Crystal; Symmetry; Theory; Remark; Result
CsCeAuSe3; Cmcm; r2SCAN+rVV10; -; "mean Bader basin volume (Cs) 36.5 Å³; mean Bader basin volume (Ce) 19.2 Å³; mean Bader basin volume (Au) 24.2 Å³; mean Bader basin volume (Se) 33.1 Å³"
Fr2PtCl6; Fm-3m; r2SCAN+rVV10; -; volume 30.5 Å³ per atom
Ba2Pt4Ga3Sn; P-4m2; r2SCAN; metallic, and in good metals electrons carry most of the heat; "bulk over shear modulus 4.55; longitudinal sound speed 3.38 km/s; transverse sound speed 1.39 km/s; mean sound speed 1.58 km/s; Debye temperature 168 K; minimum lattice thermal conductivity 0.44 W/(m K)"
RbNa8Ga3P6; Pnma; r2SCAN; -; "nearest neighbours (Ga–P) 2.24 Å; nearest neighbours (Na–P) 2.90 Å; nearest neighbours (Na–Ga) 3.16 Å; nearest neighbours (Rb–P) 3.48 Å"